{"formula": "α-cristobalite SiO2(101) with 4.9 single silanols per nm²", "case": "band of the O-H stretch of weakly hydrogen-bonded OH bonded to Si (the higher in wavenumber of 2 such; one mode per cell) at the reacting site before the step O-MoCl4* + H2O → O-MoCl3(OH)* + HCl (earlier: MoCl5 binds at O-H and loses Cl as HCl), 1.6 nm² cell", "xc": "rev-vdW-DF2", "remark": "not checked against measurements", "IR band intensity per simulation cell (electric field along the surface normal) [km/mol]": 5.8}
{"formula": "Si(001)-(2×1) slab with the remaining surface sites passivated by hydrogen", "case": "band of the rock of BH2 bonded to Ge and Si (one mode per cell) at the reacting site after the step BH3(g) → BH2* + H* (at the two atoms of one dimer (bare Si and bare Ge)), lateral cell size 2.4 nm²", "xc": "PBEsol", "remark": "not checked against measurements; the product may have lower forms", "IR band intensity per simulation cell (electric field along the surface normal) [km/mol]": 0.0}
{"formula": "(0001) surface of β-Si3N4 bearing 6.0 NH2 and 6.0 NH per square nanometer", "case": "band of the antisymmetric Mo-F stretch of F bonded to Mo (mixed with the wag of NH2 bonded to Si; motion of the slab's own bonds; 5 modes per cell) at the reacting site before the step N-MoF5* + NH3 → N-MoF4(NH2)* + HF (earlier: MoF6 binds at N-H and loses F as HF; one surface proton had also moved), lateral cell size 1.5 nm²", "xc": "PBEsol", "remark": "not checked against measurements; less sure, as it couples to atoms that were held; rough, from few k-points", "total in-plane IR intensity per cell (both components added) [km/mol]": 810}
{"formula": "pristine m-HfO2(-111) surface", "case": "band of the skeletal bend at N bonded to two C and two Hf (mixed with the rock of CH3 bonded to N; the higher in wavenumber of 2 such; one mode per cell) at the reacting site after the step SiMe3(NMe2) → SiMe3* + NMe2*, lateral cell size 1.3 nm²", "xc": "r2SCAN+rVV10", "remark": "not checked against measurements; the product may have lower forms", "IR band intensity per simulation cell (electric field along the surface normal) [km/mol]": 3.1}